Simulation summary

## InGa2AlSb4 (P3m1), (11-20) surface, 8.8 Å film
DFT (LDA) results
electron affinity: 4.07 eV

## InGaAlAs₃ (P3m1, #156)
PBE+D3(BJ) results
remark: doubtful: it includes the strain energy of another functional's geometry
heat of formation: -0.27 eV atom⁻¹

## RuNiSi2 (P21)
SevenNet-l3i5 (machine-learned potential) results
VRH shear modulus G: 62.30 GPa
Hill Young's modulus E_H: 170.4 GPa
ν (Hill average): 0.367
longitudinal acoustic velocity (polycrystalline average): 6.402 km s⁻¹
shear sound speed (polycrystalline): 2.930 km s⁻¹
Debye temperature Θ_D from the average sound velocity: 425.3 K

## Cu₂InGaTe₄ (I4̄, #82), neutral native indium interstitial (Inᵢ), 32-atom host supercell, chemical potentials taken from the elemental phases
DFT-PBEsol results
defect formation energy: 1.58 eV